First-principles data

CuMnTe2 (P-4m2, #115)
functional: r2SCAN+rVV10
field gradient Vzz (Cu): -0.24 ×10²¹ V/m²
field gradient's asymmetry (Cu): 0.00
quadrupole coupling size (Cu): 1.27 MHz
highest NQR line (Cu): 0.636 MHz
field gradient Vzz (Mn): -0.57 ×10²¹ V/m²
field gradient's asymmetry (Mn): 0.00

La7Hf (Fm-3m, #225)
functional: r2SCAN meta-GGA
log moment slope with log volume: 10.4
hydrostatic bulk modulus: 27.7 GPa

Sr2ZnInN (P21/m, #11)
functional: r2SCAN+rVV10
plasma frequency: 3.07 eV
rms Fermi velocity: 5.30 ×10⁵ m/s
resistivity times mean free path: 30.9 ×10⁻¹⁶ Ω m²
lowest plasma frequency: 0.78 eV
highest plasma frequency: 4.41 eV
resistivity times mean free path along best axis: 18.2 ×10⁻¹⁶ Ω m²

Sc2ON (C2/c, #15)
functional: r2SCAN meta-GGA
volume: 11.2 Å³/atom

Rb2CrTe3O12 (R-3m)
functional: r2SCAN meta-GGA
sizes of spin moments (with spin-orbit coupling, Cr): 1.64 μB

Ca2GeO4 (Fddd, #70)
functional: r2SCAN meta-GGA
quadrupole coupling size (Ge): 27.1 MHz
highest NQR line (Ge): 4.34 MHz
field gradient Vzz (O): 7.97 ×10²¹ V/m²
field gradient's asymmetry (O): 0.29
quadrupole coupling size (O): 4.94 MHz
highest NQR line (O): 1.46 MHz

CsHgIrF6 (P312)
functional: r2SCAN+SOC
valence spin splitting: 170 meV
conduction spin splitting: 9 meV
conduction spin splitting coefficient α: 0.19 eV Å

PbLa2I2 (P-3m1, #164)
functional: r2SCAN+rVV10 shifted to the HSE06 gap
refractive index at 589 nm (across c): 2.04
refractive index at 589 nm (along c): 3.20

Pb4CmF11 (R3m, #160)
functional: r2SCAN meta-GGA
effective density of valence states at 300 K: 5.2e+20 per cm³
distance to the next valence band of its spin: 0.08 eV
distance to the valence top of the other spin: 0.21 eV

Cs3Pb2Br9 (P-3m1)
functional: r2SCAN+rVV10
field gradient Vzz (Pb): -0.20 ×10²¹ V/m²
field gradient's asymmetry (Pb): 0.00

Sc2Pt2SbAs (Pm)
functional: r2SCAN meta-GGA
elastic constant (C46): 10.5 GPa

Fe3O4 (Cmcm, #63)
functional: r2SCAN+U
computed least direct gap: 1.25 eV